r2SCAN with HSE06's shift run on amorphous In81Zr12Ga7 oxide (remark: a learned potential made the glass) finished: n(633 nm) = 2.112
r2SCAN with HSE06's shift run on amorphous (In2O3)0.449(MgO)0.232(ZnO)0.203(SnO2)0.116 (remark: a learned potential made the glass) finished: n(633 nm) = 2.074
r2SCAN with HSE06's shift run on amorphous ZnO–SnO2 (56 mol% ZnO, 44 mol% SnO2) (remark: a learned potential made the glass) finished: n(633 nm) = 2.076
r2SCAN with HSE06's shift run on amorphous SnO2–ZnO–In2O3 (45.9 mol% SnO2, 36.5 mol% ZnO, 17.6 mol% In2O3) (remark: a learned potential made the glass) finished: n(633 nm) = 2.113
r2SCAN with HSE06's shift run on amorphous (ZnO)0.491(B2O3)0.227(SiO2)0.282 (remark: a learned potential made the glass) finished: n(633 nm) = 1.646
r2SCAN with HSE06's shift run on amorphous (In2O3)0.576(MgO)0.305(Al2O3)0.119 (remark: a learned potential made the glass) finished: n(633 nm) = 1.999
r2SCAN with HSE06's shift run on amorphous In2O3–ZnO–Ga2O3 (39.6 mol% In2O3, 56.1 mol% ZnO, 4.3 mol% Ga2O3) (remark: a learned potential made the glass) finished: n(633 nm) = 2.125
r2SCAN with HSE06's shift run on amorphous Zn44Ga28Sn28 oxide (remark: a learned potential made the glass) finished: n(633 nm) = 2.010
r2SCAN with HSE06's shift run on amorphous (Ga2O3)0.471(ZnO)0.353(WO3)0.176 (remark: a learned potential made the glass) finished: n(633 nm) = 1.905
r2SCAN with HSE06's shift run on amorphous Zn79Hf21 oxide (remark: a learned potential made the glass) finished: n(633 nm) = 2.034
r2SCAN with HSE06's shift run on amorphous (ZnO)0.719(In2O3)0.124(ZrO2)0.157 (remark: a learned potential made the glass) finished: n(633 nm) = 2.093
r2SCAN with HSE06's shift run on amorphous Zn72Sn16Al12 oxide (remark: a learned potential made the glass) finished: n(633 nm) = 1.983